DFT results

Compound & Space group & Theory & Superconducting critical temperature Tc (anisotropic Migdal–Eliashberg) [K] \\
\hline
magnesium aluminum boride (Mg2AlB6) & P6/mmm & anisotropic Eliashberg theory in PBEsol & 23.2 \\